DFT results

Crystal, Case, Functional, Remark, Result
transition state in the aqueous cleavage of the Zr-N bond of ZrF3-NHZr(OH)3 (a cluster model of the oxidised surface of a nitride of Zr) by acid hydrolysis with H3O⁺, "3 further explicit waters, etchant at 1 mol/L, hydrolysis; at this point: Zr-N breaks", B3LYP-D4/C-PCM, -, Zr–N distance to the leaving group 3.367 angstrom; imag. freq. (abs. value) 83 cm⁻¹
indium-doped 4H-SiC (P6_3mc) containing 1.0×10²¹ cm⁻³ of substitutional In_C (2.08% of that sublattice), "dopants: neutral and periodic, site: hexagonal, neighbors: 4 Si, lattice: undoped r2SCAN, site symmetry: 3m, SOC: off", LAK on r²SCAN geometries, "not checked against measurements; another form is close in energy, and other methods may prefer it", "ΔE on doping, lowest split VBM level (majority spin) -0.183 eV; spectral weight of the lowest level of the split valence band edge (majority spin) 78 %; doping-induced shift of the second-lowest level of the split valence band edge (majority spin) 1.298 eV; spectral weight of the second-lowest majority-spin level derived from the valence-band edge 15 %"
the aqueous cleavage of the Si-O bond of Si(OSiH3)2(OH)-OH (a cluster model of SiO2) by HF with H3O⁺, "3 further explicit waters, etchant at 1 mol/L, its parts already together, associative path", DLPNO-CCSD(T)/CBS//B3LYP-D4 plus ωB97M-V/SMD solvation, "this method missed its lab check; in ωB97M-V/SMD it lies below a neighboring minimum, so is no barrier from that side", "Gibbs free energy of the second transition state (H transfer) relative to the separated reactants at 25 °C 48.4 kJ/mol; ΔG(TS3, H transfer) vs. separated reactants at 25 °C 39.5 kJ/mol; relative Gibbs energy of TS4 (hydrogen transfer, 25 °C, separated reactants taken as zero) 38.1 kJ/mol"
first transition state in the aqueous cleavage of the B-N bond of B(OH)2-NHBH2 (a cluster model of boron nitride) by HF2⁻, "3 further explicit waters, etchant at 1 mol/L, associative path; at this point: B-F forms", ωB97M-V/SMD//B3LYP-D4, -, WBI(B–N_leaving) 0.84; partial charge on the central B from IAO population analysis 0.88 e; leaving N atom charge (IAO) -0.81 e; Wiberg bond order (WBO) of the forming boron–fluorine bond 0.32